DFT results

Formula	Symmetry	Case	Method	Remark	Result
Ag6 In1 Sn1	P-6m2	-	DFT (r2SCAN)	-	density of states within about 0.2 eV of the Fermi level 0.289 states/eV per atom
C1 Hf2 N1 Ti2	Cmmm	-	PET-OMAD-S (machine-learned potential)	-	formation energy -1.1 eV/atom
Cd2 P4 Si1 Sn1	I-4	-	PBEsol+D3	-	hole mass (harmonic mean over directions) 0.287 m_e
Au1 Zn1 Zr1	I4mm	-	DFT (r2SCAN)	without LO-TO splitting	highest zone-center phonon 191 cm-1
Fe7Pd	Im-3m	-	DFT (r2SCAN)	-	magnetic moment 2.5 μB/atom
MgPb2Se3	P-3m1	+1.2% biaxial strain in the (0001) plane	DFT-PBEsol	-	hole mass (harmonic mean over directions) 0.159 m_e; energy relative to the unstrained cell 1.812 meV/atom; mean in-plane stress, positive in tension 0.952 GPa
MgSnBr6	R-3	-	DFT-PBEsol	without LO-TO splitting	highest zone-center phonon 226 cm-1
In1 La2 Te1	P4/mmm	-	PET-OMat-S (machine-learned potential)	-	elastic constant C11 60.39 GPa; elastic constant C12 65.11 GPa; elastic constant C13 10.95 GPa; elastic constant C33 110.5 GPa; elastic constant C44 7.86 GPa
C1 S2	R-3c	pressurized to 4 GPa	HSE06+D3(BJ)	-	volume 20 Å³/atom
Ba2ZnAl7	P-4m2	-	HSE03	-	theoretical band gap 0.0 eV
Al1 Li1 Se2	P-3m1	-	PET-OMAD-S (machine-learned potential)	without LO-TO splitting	highest zone-center phonon 423 cm-1
Nb2 Ta1 Ti1 W2	Cmmm	-	PET-OMAD-S (machine-learned potential)	-	formation energy 0.0 eV/atom
Al5 As1 P3 Sb1	R3m	lattice parameters set to Ga₅P₃AsSb values	DFT (r2SCAN)	without LO-TO splitting	highest zone-center phonon 465 cm-1
Pd2In3	P-3m1	-1.6% biaxial strain in the (0001) plane	DFT (r2SCAN)	doubtful: the k-mesh, or the interpolation on it, may be too coarse	energy relative to the unstrained cell 5.504 meV/atom; mean in-plane stress, positive in tension -3.018 GPa
W2Nb	Cmcm	-2.4% biaxial strain in the (100) plane	PBEsol+DMFT	-	largest lasting moment of a d shell in the paramagnet 0.045 μB; largest instantaneous moment of a d shell 1.701 μB; mass enhancement of the quasiparticles 1.025
CH₃Cl	Cmc2₁	-	revM11	-	theoretical smallest direct gap 12.70 eV
Cs1 I5 Mg1 Rb2	Immm	-	PET-OMat-S (machine-learned potential)	-	shear modulus (Hill average) 4.26 GPa; Young's modulus (Hill average) 11.29 GPa; Poisson's ratio (Hill average) 0.323; longitudinal speed of sound in a polycrystal 2.112 km/s; transverse speed of sound in a polycrystal 1.080 km/s; elastic Debye temperature 98.71 K
Al6 N5 P1	P31m	biaxially strained by +1.2% in the (0001) plane	EV93	-	theoretical band gap 3.4 eV
RbY2InS4	P-6m2	-	mBJ	-	theoretical smallest direct gap 2.718 eV
TeOF2	Pca21	-	SevenNet-0+D3(BJ) (machine-learned potential)	-	formation energy -1.7 eV/atom
Ge2 Si2 Sn1	Cm	pressurized to 1.5 GPa	hybrid DFT (HSE06)	-	theoretical band gap 0.8 eV
Bi1 Mg2 O6 P1	Cmcm	-	DFT (r2SCAN)	-	mean electronic relative permittivity 3.303; long-wavelength refractive index (mean over directions) 1.817
SrTiN2	R-3m	-	DFT-PBEsol	-	volume 13 Å³/atom
C2 Ti3	P-3m1	-	TM	-	formation energy -0.8 eV/atom